Simulation summary

freestanding Hf0.5Zr0.5O2 membrane with (112) faces and 8 cation layers, derived from the tetragonal P42/nmc polymorph, indexed on a 3.6 × 3.6 × 5.2 Å cell, Hf and Zr in alternate planes, with 2 H2O taken up on each face per 37 Å² cell; r2SCAN+rVV10 (remark: not checked against measurements; it may have no barrier to the lower form; sensitive to the arrangement of H; only metastable); change from the bulk in the spacing between cation layers 1 and 2 (counted from the face with the higher vacuum level) -6.5 %; change from the bulk in the spacing between cation layers 2 and 3 (counted from the face with the higher vacuum level) 5.6 %; change from the bulk in the spacing between cation layers 3 and 4 (counted from the face with the higher vacuum level) -1.3 %; change from the bulk in the spacing between cation layers 4 and 5 (counted from the face with the higher vacuum level) 1.0 %; change from the bulk in the spacing between cation layers 5 and 6 (counted from the face with the higher vacuum level) -0.5 %; change from the bulk in the spacing between cation layers 6 and 7 (counted from the face with the higher vacuum level) 4.3 %